First-principles data

HfTiV4H8 (I-4), at 4 GPa
functional: r²SCAN
density of states N(E) averaged over approximately E$_{F}$ ± 0.4 eV: 0.455 states/eV per atom

alpha-Ti$_{3}$C$_{2}$Si, +2.4% biaxial strain in the (0001) plane, other dimensions held
functional: r²SCAN
density of states N(E) averaged over approximately E$_{F}$ ± 0.4 eV: 0.305 states/eV per atom

monoclinic C1 Hf2 N1 (Pm)
functional: LDA
density of states N(E) averaged over approximately E$_{F}$ ± 0.4 eV: 0.224 states/eV per atom

monoclinic Au4 Ni3 (Cm), spins alternating (010) planes
functional: PBEsol
remark: doubtful: a label or description may not fit the structure that was computed
density of states N(E) averaged over approximately E$_{F}$ ± 0.4 eV: 1.217 states/eV per atom
highest spin moment of any atom: 0.442 μB
total energy relative to the FM-initialised calculation: 3.65 meV per Ni atom